Computed values

methylated a-SiO₂ representing SiOCH, with surface densities of 2.8 nm⁻² for Si-CH₃ and 1.4 nm⁻² for OH, reaction OH* + phenol → OPh* + H2O, lateral cell area: 1.45 nm² by rev-vdW-DF2//r²SCAN+rVV10 (remark: r2SCAN+rVV10 missed its lab check on barriers; one patch of a glass that a learned potential made; the slab may have a lower form) -> reaction barrier from the adsorbed state 1.47 eV, transition-state energy referenced to the reactants at infinite separation 0.67 eV
H-covered Si(001)-2×1, reaction GaCl3(g) + H* → GaCl2* + HCl(g) (exchange with a surface group; the two bonds swap partners) at a surface Si atom, 2.36 nm² cell by HSE06-D3(BJ)//r²SCAN+rVV10 (remark: not checked against measurements) -> energy barrier measured from the adsorbed state 1.20 eV, apparent barrier referenced to separated reactants 0.40 eV, reverse barrier from the adsorbed products 0.81 eV, ΔE‡_overall, largest rise from any state to a subsequent one, desorption step included 1.20 eV
amorphous Si₃N₄ with surface densities of 4.3 NH₂ and 4.3 NH per nm², reaction N-H* + Ru(acac)3 → N-Ru(acac)2* + Hacac (Ru(acac)3 = tris(acetylacetonato)ruthenium), lateral cell area: 2.33 nm² by r²SCAN+rVV10 (remark: this method missed its lab check on barriers; its edge-sharing tetrahedra may be unusually reactive; one patch of a glass that a learned potential made; the slab has a lower form) -> reaction barrier from the adsorbed state 1.64 eV, transition-state energy referenced to the reactants at infinite separation 0.45 eV
(2×1) Si₀.₅Ge₀.₅(100) with one hydrogen atom chemisorbed on each atom of the surface dimers, etch step (*Si)2Ge(OH)2 + H2O(g) → (*Si)Ge(OH)3 + *SiH (H2O breaking the Ge-Si back bond; once the site has reacted with 1 H2O), reacting Ge: initial d(Ge-O) = 1.79, 1.80 Å, d(Ge-Si) = 2.40, 2.41 Å, 2.41 Å bond broken, 1.22 nm² supercell by HSE06-D3(BJ)//r²SCAN+rVV10 (remark: r2SCAN+rVV10 missed its lab check on barriers; one random arrangement of the alloy) -> activation energy Ea with respect to the adsorbed reactant state 1.70 eV, ΔE‡ measured from the separated reactants 1.23 eV, reverse barrier height 1.13 eV
HfO₂(1̄11) (monoclinic phase, bare surface), ligand transfer O* + SOCl2 → O-SOCl* + Cl*, which hands Cl to a top Hf atom (originally bonded to 6 O), lateral cell area of 1.31 nm² by RPBE//r²SCAN+rVV10 (remark: not checked against measurements; a higher saddle may lie on the way; the ligand ends on another atom; the saddle covers only a later part of the step) -> energy barrier from the adsorbed state 0.13 eV, energy of the TS referenced to the separated reactants 0.27 eV, effective activation energy Ea,eff (largest uphill climb from any state to a later one) 0.27 eV